Simulation summary

According to RPBE//r2SCAN+rVV10, the etch step (*O)2Si(CH3)2 + HCl(g) → (*O)2SiCl(CH3) + CH4(g) (HCl replacing CH3) on amorphous SiO2 with 4.1 Si-CH3 per nm² (at the Si that starts bonded to O at 1.64, O at 1.65, C at 1.84 and C at 1.85 Å, whose 1.84 Å bond breaks, 1.45 nm² cell) (remark: not checked against measurements; one patch of a glass that a learned potential made; one site of one small amorphous model) has an adsorption energy before reaction (negative if bound) of -0.03 eV. According to HSE06-D3(BJ)//r2SCAN+rVV10 with a CCSD(T) cluster correction, the etch step Cl2(g) → Cl (on its neighbour Si) + Cl (on the site's own Si), with the surface's Si-Si (the named bond) parted (the first reaction of Cl2 near the Si-Si dimer bond of (*Si)2(*SiH)SiH) on Si(100)-(2×1):H with one H on each dimer atom (A = 1.18 nm² per surface cell) (remark: not checked against measurements) has an adsorption energy before reaction (negative if bound) of -0.20 eV and a reaction energy (from the separated reactants to the product) of -3.52 eV. At the RPBE//r2SCAN+rVV10 level, the reaction AsH3(g) + Cl* → AsH2* + HCl(g) (exchange with a surface group; the two bonds swap partners) at a surface Ge atom next to Si on chlorine-terminated Si(001)-2×1 surface (lateral cell size 2.36 nm²) (remark: not checked against measurements) shows an adsorption energy before reaction (negative if bound) of 0.08 eV, a reaction energy (from the separated reactants to the separated products) of 0.12 eV and a reaction energy (from the separated reactants to the adsorbed products, before desorption) of 1.09 eV. At the HSE06-D3(BJ)//r2SCAN+rVV10 level, the reaction C2H4(g) → C2H4* (addition to dangling bonds; one C atom bonds to each site) at neighbouring atoms of two dimers in one row (bare Ge and bare Ge) on clean Ge(001)-(2×1) surface (lateral cell area of 2.56 nm²) (remark: not checked against measurements) shows an adsorption energy before reaction (negative if bound) of -0.73 eV and a reaction energy (from the separated reactants to the product) of -1.16 eV. According to ωB97M-V//r2SCAN+rVV10, the reaction O-H* + TiCl4 → O-TiCl3* + HCl (first ligand exchange) on monoclinic HfO2(-111) ALD starting surface with 2.3 terminal hydroxyls and 2.3 bridging hydroxyls (OH) per nm² (lateral cell area of 1.31 nm²) (remark: not checked against measurements) has an adsorption energy before reaction (negative if bound) of -1.98 eV, a reaction energy (from the separated reactants to the separated products) of -1.96 eV, a reaction energy (from the separated reactants to the adsorbed products, before desorption) of -2.27 eV and a desorption energy of the gaseous product of 0.31 eV.